DFT results

DFT-r2SCAN run on VOs (space group Pm-3m) finished: shear modulus = 142 GPa, E-modulus = 367 GPa
r2SCAN+rVV10 run on Hf2Si (space group I4/mcm), (211) facet finished: γ_surf = 2.51 J/m^2
DFT-r2SCAN run on Ca4Co3C5 (space group P-1) finished: formation energy per atom = -0.14 eV atom⁻¹
DFT-r2SCAN run on Zr6RuBi2 (space group P-62m), (10-10) facet finished: work function φ = 3.72 eV